Q: What does DFT-r2SCAN give for O_i point defect near the interface of a-Al2O3 on a-InGa3Zn2O8 (on the a-InGa3Zn2O8 side, 1.6 Å from interface 2, bonds: 1 O at charge +2, 2 Ga and 1 Zn at charge -2, Fermi level at the valence band maximum of a-InGa3Zn2O8, chemical potential from O2 molecules) (remark: one site in one model; not checked against measurements)?
A: The formation energy for a defect charge of +1 is 0.00 eV and the formation energy for a defect charge of 0 is 0.63 eV.

Q: What does transition-state theory on r2SCAN+rVV10 give for tricarbonyl(trimethylenemethane)ruthenium adsorbed on a full inhibitor layer of acetylacetone (enol) (bound by Hacac → C5H7O2* + ½ H2; 2.7 per nm²) on bare Co(0001) (1.47 nm² cell, gas at 10 Pa) (remark: not checked against measurements; with estimated vibrations)?
A: The log₁₀ of the equilibrium fractional surface coverage of the undissociated molecule at 250 °C, reactions excluded is -9.3.

Task: estimate the HSE06 on r2SCAN geometries result for InGaZnO4 (R3m) with Sb on 11.1% of the In sites (1.4×10²¹ cm⁻³) (crystal with Ga and Zn in separate layers, periodic array of neutral dopants, at the undoped r2SCAN lattice, no spin-orbit coupling) (remark: not checked against measurements).
Answer: theoretical mean height above the valence band edge of the impurity band in the forbidden gap 2.09 eV, theoretical in-gap impurity band minimum (energy above the VBM) 1.72 eV, theoretical maximum energy of the in-gap impurity band (IB), referenced to Ev 2.16 eV, occupancy of the in-gap impurity band 100 %, in-gap IB weight on Sb 33 % and percentage of the dopant-induced band in the gap residing on the atoms next to antimony 53 %

Q: What does r2SCAN+rVV10 give for the reaction O-H* + O-Hf(C5H5)(NMe2)2* → (O)2Hf(C5H5)(NMe2)* + HNMe2 (later ligand exchange; following O-H* + HfCp(NMe2)3 → O-Hf(C5H5)(NMe2)2* + HNMe2; the grafted Hf is bonded to two O of the surface) on hydroxylated m-HfO2(-111), OH_t = 2.3 nm⁻² and OH_br = 2.3 nm⁻² (t = terminal, br = bridging) (1.31 nm² simulation cell)?
A: The d(H–N) at the TS (bond formed) is 1.42 Å, the d(Hf–O) at the TS (bond formed) is 3.00 Å, the d(O–H) at the TS (bond cleaved) is 1.14 Å, the R(Hf-N) in the transition-state geometry, shorter of the two bonds broken is 2.18 Å, the transition-state interatomic distance of the Hf–N bond broken in the reaction, larger of two values is 4.52 Å and the lower bound on the size of the imaginary frequency along the reaction coordinate at the TS is 455 1/cm.

Task: estimate the optB88-vdW on rev-vdW-DF2 geometries result for an ordered monolayer of the carboxylic acid C19H38O2 (R-COOH → RCOO* + ½ H2, R = octadecyl) on pristine Mo(110) (grafting density 4.09 molecules/nm², 2 per simulation cell) (remark: not checked against measurements; noisy by about 0.05 eV).
Answer: work function of the bare surface 4.85 eV

Q: What does r2SCAN-D4//ωB97X-D3(BJ) give for gas-phase SiH4 activation by W(CO)5 through oxidative addition to yield WH(SiH3)(CO)5 (remark: the same calculation in ωB97M-V missed its lab check on transition metals' reaction enthalpies; the bond is only partly broken in the product)?
A: The ΔrH(298 K) is -80.3 kJ mol⁻¹.

Q: What does DFT-r2SCAN give for an In atom (with a share of the trapped electrons; neighbours O at 2.15, 2.21, 2.30 and 2.33 Å; nearest metal Zn at 2.58 Å; 1.74 Å from the defect) at an O vacancy (charge 0; the missing O was bonded to 2 In and 2 Zn; nearest metals In at 1.7 Å, Zn at 1.8 Å, In at 2.4 Å, Ga at 3.0 Å and Zn at 3.5 Å) in amorphous-phase InGaZnO4 (remark: not checked against measurements; a learned potential made the glass; includes a lasting rearrangement of the glass; with the core hole its sign may differ)?
A: The initial-state In 1s core-level binding energy shift relative to the In average in the defect-free film is -0.12 eV and the change in the atom's initial-state In 1s binding energy on introducing the defect is 0.00 eV.

Q: What does r2SCAN-D4//ωB97X-D3(BJ) give for the prereaction complex for the insertion WCl5(g) + SiF2(g) → W(SiClF2)Cl4(g) (doublet spin state) (remark: not checked against measurements; strong spin-orbit coupling is left out)?
A: The enthalpy change from the free reactants at 298 K is -39.7 kJ mol⁻¹.

Q: What does optB88-vdW//rev-vdW-DF2 give for the reaction Ti(CH3NCH2)(N(CH3)2)3* → Ti(N(CH3)2)3* + CH3NCH2* on Si-terminated C49-TiSi2(021) (axes a < c < b) (remark: this method puts whole depositions too far uphill)?
A: The surface reaction energy ΔE, each adsorbate in its own cell is -0.10 eV.

Task: estimate the DFT-r2SCAN result for an O atom (bonded to 1 In and 3 Zn; 3.71 Å from the defect) at interstitial H (charge +1; as a hydroxyl; nearest metals Zn at 2.3 Å, Zn at 2.5 Å, Zn at 2.5 Å, In at 2.6 Å and Ga at 2.7 Å) in amorphous multicomponent oxide with In, Ga and Zn cations in a mole ratio of 1:1:4 (remark: such values missed their lab check; a learned potential made the glass).
Answer: ¹⁷O QCC (C_Q) 3.09 MHz and asymmetry parameter η of the electric field gradient tensor 0.72

Task: estimate the ωB97M-V//ωB97X-D3(BJ) result for gaseous NiCl2(SMe2) (name: dichloro(dimethyl sulfide)nickel) (remark: not checked against measurements; spin-contaminated).
Answer: ionization energy without geometry relaxation 9.56 eV

Task: estimate the HISS result for tin substituting for gallium near the interface of amorphous Al2O3 on amorphous InGaZnO4 (0.6 Å deep in a-InGaZnO4, measured from interface 1) (remark: one site in one model; shallow levels aren't counted).
Answer: charge state stable throughout the band gap of amorphous InGaZnO4 1 e